{"formula": "AlPd6Te", "sg": "P4/mmm", "xc": "optB88-vdW", "energy of formation [eV per atom]": -0.34}
{"formula": "K2TeI6", "sg": "I4/m", "xc": "WC", "remark": "doubtful: it includes the strain energy of another functional's geometry", "energy of formation [eV per atom]": -0.94}
{"formula": "La6In2AlGe", "sg": "F222", "xc": "r2SCAN+SOC", "energy of formation [eV per atom]": -0.57}
{"formula": "Ti4MoCo", "sg": "Cmmm", "xc": "HSE06 hybrid DFT", "energy of formation [eV per atom]": -0.05}
{"formula": "ZrMnPt2", "sg": "#47", "xc": "DFT-LDA", "remark": "not the ground state; doubtful: it includes the strain energy of another functional's geometry", "energy of formation [eV per atom]": -0.68}
{"formula": "Sc2PSe", "sg": "#59", "xc": "HSE06 hybrid DFT", "energy of formation [eV per atom]": -1.83}
{"formula": "In3GaBi4", "sg": "R-3m", "xc": "r2SCAN meta-GGA", "energy of formation [eV per atom]": 0.06}
{"formula": "ordered AlP0.4As0.2Sb0.4", "sg": "#8", "xc": "PET-OMAD-S (machine-learned potential)", "energy of formation [eV per atom]": -0.33}
{"formula": "V2PdSi2", "sg": "P4/mbm", "xc": "BEEF-vdW", "energy of formation [eV per atom]": -0.43}
{"formula": "Ti2Si", "sg": "#140", "xc": "PET-OMat-S (machine-learned potential)", "energy of formation [eV per atom]": -0.69}
{"formula": "ordered Mg0.5Cd0.5B2", "sg": "#8", "xc": "DFT (PBEsol)", "energy of formation [eV per atom]": 0.19}
{"formula": "LiLuCl4", "sg": "#88", "xc": "DFT-LDA", "energy of formation [eV per atom]": -2.29}
{"formula": "Au3Sb2", "sg": "#72", "xc": "DFT (PBEsol)", "energy of formation [eV per atom]": -0.01}
{"formula": "MgSiCl6", "sg": "#148", "xc": "r2SCAN-L", "energy of formation [eV per atom]": -1.37}
{"formula": "NbRu2Zn", "sg": "#225", "xc": "MACE-MPA-0 (machine-learned potential)", "energy of formation [eV per atom]": -0.25}
{"formula": "Co3PdMn2", "sg": "Amm2", "xc": "PET-OMat-S (machine-learned potential)", "energy of formation [eV per atom]": 0.08}